magnesium hafnium nitride (MgHf3N4) (Pm-3m, #221) | r2SCAN (remark: without LO-TO splitting) | highest phonon wavenumber at q = 0 (without LO–TO splitting) 542 cm^-1
BaGdZn3GaO7 (P63mc) | r2SCAN (remark: has imaginary modes; without LO-TO splitting) | highest phonon wavenumber at q = 0 (without LO–TO splitting) 687 cm^-1
CsTbZnSe3 (Cmcm) | r2SCAN+rVV10 (remark: without LO-TO splitting) | highest phonon wavenumber at q = 0 (without LO–TO splitting) 234 cm^-1
Sr4Ti4O11 (Amm2) | r2SCAN+U (remark: has imaginary modes; without LO-TO splitting) | highest phonon wavenumber at q = 0 (without LO–TO splitting) 736 cm^-1
lead zirconium titanium oxide (Pb3Zr2TiO9) (Cm, #8) | r2SCAN (remark: without LO-TO splitting) | highest phonon wavenumber at q = 0 (without LO–TO splitting) 770 cm^-1
Cd3O2S (Cc, #9) | r2SCAN (remark: without LO-TO splitting) | highest phonon wavenumber at q = 0 (without LO–TO splitting) 449 cm^-1
yttrium ruthenium oxide (Y5Ru2O12) (C2/m, #12) | r2SCAN (remark: without LO-TO splitting) | highest phonon wavenumber at q = 0 (without LO–TO splitting) 733 cm^-1
C2H12FeN10O6 (P-1) | r2SCAN+rVV10 (remark: without LO-TO splitting) | highest phonon wavenumber at q = 0 (without LO–TO splitting) 3343 cm^-1